Simulation summary

## K2CuBr3 (Pnma, No. 62), neutral interstitial K, 48 atoms per supercell, pure elements as reference
HSE06 results
remark: doubtful: it includes the strain energy of another functional's geometry
defect formation energy: 1.70 eV

## ScAg2Zn (P4mm, No. 99), neutral Sc-on-Zn antisite defect, 32 atoms per supercell, pure elements as reference
PET-MAD-S 1.6 (machine-learned potential) results
defect formation energy: 0.33 eV

## Rb3KCu2P2 (Pm), neutral Rb vacancy (site 3 of 3), 32-atom cell, from the pure elements
AM05 results
remark: doubtful: it includes the strain energy of another functional's geometry
defect formation energy: 0.89 eV

## Ti6FeIn2 (P-62m, No. 189), neutral Fe-on-In antisite defect, 27 atoms per supercell, pure elements as reference
SevenNet-0 (machine-learned potential) results
defect formation energy: 0.01 eV

## Mg5ZnGa4 (P4/mmm), neutral Zn vacancy, 40-atom cell, from the pure elements
HSE06 results
remark: doubtful: it includes the strain energy of another functional's geometry
defect formation energy: 0.19 eV

## ordered MoS0.5Te1.5 (P-6m2, No. 187), neutral Mo-on-Te antisite defect (site 1 of 3), 48 atoms per supercell, pure elements as reference
r²SCAN+rVV10 results
defect formation energy: 3.95 eV

## Y6Si2PTe3 (C2/m, No. 12), neutral vacancy on the Te sublattice (site 2 of 2), 36 atoms per supercell, pure elements as reference
HSE06 results
remark: doubtful: it includes the strain energy of another functional's geometry
defect formation energy: 4.14 eV

## Pt5Cu3 (P1, No. 1), neutral vacancy on the Pt sublattice (site 4 of 5), 24-atom simulation cell, Cu-rich chemical potentials
mBEEF results
remark: doubtful: it includes the strain energy of another functional's geometry
defect formation energy: 1.32 eV

## In3AlAs2Sb2 (Amm2), neutral F interstitial, 32-atom cell, from the pure elements
r²SCAN+D3(BJ)-ATM results
defect formation energy: -3.36 eV

## Y8GeP3Te4 (R-3m, No. 166), neutral interstitial Te, 32 atoms per supercell, pure elements as reference
HSE06 results
remark: doubtful: it includes the strain energy of another functional's geometry
defect formation energy: 2.82 eV

## HfZrN2 (P-6m2), neutral N vacancy, 48-atom cell, from the pure elements
HSE06 results
remark: doubtful: it includes the strain energy of another functional's geometry
defect formation energy: 3.46 eV

## Be3CdZn3S7 (R3m, No. 160), neutral vacancy on the Zn sublattice (site 2 of 3), 42 atoms per supercell, pure elements as reference
BEEF-vdW results
remark: doubtful: it includes the strain energy of another functional's geometry
defect formation energy: 3.64 eV

## CdIn2SeTe3 (P1), neutral In vacancy (site 1 of 2), 35-atom cell, from the pure elements
optB88-vdW results
remark: doubtful: it includes the strain energy of another functional's geometry
defect formation energy: 2.67 eV

## MgPtAl5 (P4/mmm, No. 123), neutral Al-on-Mg antisite defect, 28 atoms per supercell, pure elements as reference
OFR2 results
remark: doubtful: it includes the strain energy of another functional's geometry
defect formation energy: 0.37 eV

## CaLaCuSSe2 (Cmcm, No. 63), neutral vacancy on the Cu sublattice, 36 atoms per supercell, pure elements as reference
r²SCAN+rVV10+SOC results
remark: doubtful: it includes the strain energy of another functional's geometry
defect formation energy: 1.05 eV

## MoPd9Ag2 (P4/mmm, No. 123), neutral O at an interstitial site, 24 atoms per supercell, pure elements as reference
HSE06 results
remark: doubtful: it includes the strain energy of another functional's geometry
defect formation energy: 0.43 eV

## SrAuAs (P6_3/mmc, No. 194), neutral vacancy on the As sublattice, 24 atoms per supercell, pure elements as reference
r2SCAN results
remark: doubtful
defect formation energy: 2.72 eV

## Ba9SrCa2 (P4/mmm, No. 123), neutral Sr-on-Ba antisite defect (site 2 of 4), 24 atoms per supercell, pure elements as reference
PBEsol results
defect formation energy: 0.01 eV

## MgCu2GeSe4 (I-42m, No. 121), neutral vacancy on the Cu sublattice, 32 atoms per supercell, pure elements as reference
r2SCAN results
defect formation energy: 0.51 eV

## La4YLuO9 (Cm), neutral O interstitial, 30-atom cell, from the pure elements
r²SCAN+D3(BJ) results
defect formation energy: 0.84 eV

## ordered AlP0.8Sb0.2 (Cm, No. 8), neutral vacancy on the P sublattice (site 3 of 4), 50 atoms per supercell, pure elements as reference
HSE06 results
defect formation energy: 4.49 eV

## Ti4Cu3Al (P4mm, No. 99), neutral vacancy on the Cu sublattice (site 3 of 3), 32 atoms per supercell, pure elements as reference
r²SCAN+D3(BJ)-ATM results
defect formation energy: 1.33 eV

## Ca2Ga2Al5 (P4/mmm), neutral Ga-on-Al antisite (10-fold site), 36-atom cell, from the pure elements
PBEsol results
defect formation energy: -0.12 eV

## α-CaB2H8 (Fddd, No. 70), neutral interstitial Ca, 44 atoms per supercell, pure elements as reference
vdW-DF-cx results
remark: doubtful: it includes the strain energy of another functional's geometry
defect formation energy: 0.89 eV

## Ba5InAl5 (P-6m2, No. 187), neutral H at an interstitial site, 33 atoms per supercell, pure elements as reference
PET-OMat-S (machine-learned potential) results
defect formation energy: -0.43 eV

## RbMgH2F (P4/mmm), neutral H interstitial, 40-atom cell, from the pure elements
HSE06 results
remark: doubtful: it includes the strain energy of another functional's geometry
defect formation energy: 2.94 eV

## Fe14AlSi (P4/mmm, No. 123), neutral vacancy on the Fe sublattice (site 1 of 5), 32 atoms per supercell, pure elements as reference
BEEF-vdW results
remark: doubtful: it includes the strain energy of another functional's geometry
defect formation energy: 2.07 eV

## Sc4Au3Ge (R-3m, No. 166), neutral vacancy on the Sc sublattice (14-fold site), 32 atoms per supercell, pure elements as reference
r²SCAN+SOC results
remark: doubtful: it includes the strain energy of another functional's geometry
defect formation energy: 1.75 eV

## CaIn6Ga (P4/mmm, No. 123), neutral B at an interstitial site, 32 atoms per supercell, pure elements as reference
HSE06 results
remark: doubtful: it includes the strain energy of another functional's geometry
defect formation energy: 1.87 eV

## HfIn2 (P4/mmm, No. 123), neutral vacancy on the Hf sublattice, 24-atom simulation cell, Hf-rich chemical potentials
r2SCAN results
defect formation energy: 1.46 eV

## Pt3B (P222_1, No. 17), neutral vacancy on the Pt sublattice (site 2 of 3), 32-atom simulation cell, Pt-rich chemical potentials
HSE06 results
remark: doubtful: it includes the strain energy of another functional's geometry
defect formation energy: 1.52 eV

## Sc4Ag2CuAl (R-3m, No. 166), neutral Ag-on-Sc antisite defect (8-fold site), 32 atoms per supercell, pure elements as reference
SevenNet-l3i5 (machine-learned potential) results
defect formation energy: 0.60 eV